First-principles data

[r2SCAN] Bi₂In₃S₇ (space group Cmc2₁, no. 36), (100) slab (remark: on (100), O next to In, H to S): r2SCAN H₂O* dissociation barrier = 0.98 eV, activation barrier Ea for dissociative adsorption of H₂O(g) calculated with the r2SCAN functional = 0.29 eV, r2SCAN dissociative adsorption energy of H₂O (adjacent fragments) = 0.23 eV, transition-state (TS) energy for H₂O splitting at the r2SCAN level = 0.29 eV
[HSE06] Al(NH3)PO4 (space group P3): calculated smallest direct band-gap energy Eg,dir = 7.10 eV
[r2SCAN] Mg3Hf4Co4Cu3Sb7 (space group Imm2): cell volume per atom = 18.8 Å3/atom
[r2SCAN+rVV10] ZnIn₂SnSb₄ (space group I-42m, no. 121), (211) slab: γ_surf = 0.62 J/m2
[HSE06] ZrTaVCo3Sn2Bi (space group Cm): calculated band gap Eg = 1.37 eV
[r2SCAN] Li₆TlPb₈Cl₂₄ (space group C2, no. 5), (100) slab: valence band maximum below the vacuum level = 7.01 eV
[RPBE] Ni₇Cu₄Si (space group Pmmm, no. 47), (120) slab: RPBE adsorption energy of H = -0.58 eV, energy of adsorption of OH (GGA-RPBE) = 0.04 eV, RPBE ΔΔE_ads (H − OH) = -0.62 eV
[r2SCAN] AgCuAl2Se4 (space group I-42m): net magnetic moment μ = 0.00 μ_B/atom
[PBEsol] Be3Sc2Si6O18 (space group P6/mcc): calculated band gap Eg = 4.30 eV
[r2SCAN+rVV10] RaTa2Se4 (space group Pbcm): cell volume per atom = 25.5 Å3/atom
[r2SCAN] CaCo₂Si₂ (space group P4/nmm, no. 129): cell volume per atom = 14.6 Å3/atom
[r2SCAN+rVV10] Ba₅Ge₅N₂ (space group Imm2, no. 44): calculated band gap Eg = 0.00 eV
[G0W0 from r2SCAN] ZnSbO3F (space group Cm): calculated fundamental band gap from G₀W₀ = 3.53 eV
[r2SCAN+U] V₂WO₈ (space group P-3m1, no. 164), element: Li: average binding energy of interstitial Li = 2.99 eV, mean lithium intercalation potential = 2.99 V, volumetric strain ΔV/V0 due to filling with Li = -9.1 %, incorporated Li content x (atoms/f.u.) = 2, energy above the convex hull of competing phases when fully loaded with lithium = 90 meV atom⁻¹
[r2SCAN, against HSE06's band edges] Li₂HgSnTe₄ (space group I-4, no. 82), H interstitial defect: donor transition level below the conduction band minimum = 0.61 eV, acceptor ionization energy = 1.13 eV, deepest defect level measured from the nearest band edge = 0.61 eV, formation energy of H_i⁺ at the VBM = 0.69 eV
[r2SCAN] SrBeF₄ (strontium fluoroberyllate) (space group P2₁/c, no. 14): volumetric mass density = 3.77 g/cm3, formation energy ΔEcp relative to the most competing phases = -55 meV atom⁻¹, atomisation energy per atom = 5.45 eV atom⁻¹